{"compound": "Zr2FeAl3", "space_group": "#194", "method": "MACE-MPA-0 (machine-learned potential)", "remark": "not the ground state", "B0 [GPa]": 124}
{"compound": "Ga7N2P2As3", "space_group": "#160", "system": "sheared by +1.2% between the [0001] and [1-100] axes", "method": "PET-MAD-S 1.6 (machine-learned potential)", "elastic strain energy [meV per atom]": 0.336, "shearing stress (τ) [GPa]": 0.514}
{"compound": "TiNbInC", "space_group": "#164", "method": "MACE-MPA-0 (machine-learned potential)", "E_f [eV/atom]": -0.59}
{"compound": "Ti2PtAl3", "space_group": "#166", "method": "r²SCAN+SOC", "average DOS within approximately ±0.2 eV of the Fermi level [states/eV per atom]": 0.833}
{"compound": "Ca3LuNP2", "space_group": "#71", "method": "MACE-MPA-0+D3(BJ) (machine-learned potential)", "Hill-averaged shear modulus GH [GPa]": 48.04, "modulus of elasticity (Hill average) [GPa]": 117.1, "Poisson's ratio from the Hill-averaged bulk and shear moduli": 0.219, "longitudinal sound velocity vl (polycrystalline) [km/s]": 5.636, "transverse acoustic velocity vT in polycrystalline form [km/s]": 3.382, "elastic-constant Debye temperature TD [K]": 404.0}
{"compound": "VCu5", "space_group": "Cmmm", "method": "N12", "average DOS within approximately ±0.2 eV of the Fermi level [states/eV per atom]": 0.733, "spin polarization near EF [%]": 21.76, "maximum spin magnetic moment on a single atom [μB]": 1.667}
{"compound": "HfSn3O8", "space_group": "P2", "system": "at 6 GPa", "method": "r2SCAN meta-GGA", "effective mass of electrons [m_e]": 0.31}
{"compound": "Cd3Mg3TeS3Se2", "space_group": "#8", "method": "SevenNet-l3i5 (machine-learned potential)", "softest optical mode frequency at q = 0 (negative if unstable) [cm^-1]": 39.55}
{"compound": "L12 titanium trialuminide", "method": "PET-MAD-S 1.6 (machine-learned potential)", "softest optical mode frequency at q = 0 (negative if unstable) [cm^-1]": 276.2}
{"compound": "Sc7Ge2Te2", "space_group": "#44", "method": "r2SCAN meta-GGA", "a [Å]": 4.005, "b-axis lattice constant [Å]": 13.90, "lattice parameter c [Å]": 8.884, "mass per unit volume [g/cm^3]": 4.803, "mean nearest-neighbour distance [Å]": 2.801, "minimum first-shell coordination distance d_min of Te [Å]": 2.860}
{"compound": "NaInSb", "space_group": "#1", "method": "DFT-LDA", "volume [Å³/atom]": 29.2}
{"compound": "NbW2Mo4", "space_group": "I4mm", "method": "PBEsol+DMFT", "highest long-lived on-site d-electron moment in the paramagnetic (PM) phase [μB]": 0.087, "maximum equal-time d-shell moment [μB]": 1.753, "effective mass enhancement": 1.066}
{"compound": "SnHg3S4", "space_group": "#215", "system": "(001) in-plane biaxial strain of +2%", "method": "r2SCAN meta-GGA", "elastic strain energy [meV per atom]": 1.948, "average in-plane stress (tensile positive) [GPa]": 0.557}
{"compound": "anatase titanium(IV) oxide", "system": "uniaxial strain ∥ [100]: -0.5%", "method": "r2SCAN meta-GGA", "median of the energy distribution of optical transitions [eV]": 5.899, "elastic strain energy [meV per atom]": 0.259, "stress along the uniaxial loading direction (positive for tension) [GPa]": -1.295}
{"compound": "Hf4N3", "space_group": "#12", "method": "PET-MAD-S 1.6 (machine-learned potential)", "volume [Å³/atom]": 13.2}
{"compound": "FePd6Co", "space_group": "#123", "method": "PET-OMat-S (machine-learned potential)", "Hill-averaged shear modulus GH [GPa]": 63.47, "modulus of elasticity (Hill average) [GPa]": 166.0, "elastic constant C11 [GPa]": 193.7, "elastic constant C12 [GPa]": 120.2, "elastic constant C13 [GPa]": 117.8, "elastic constant C33 [GPa]": 194.7}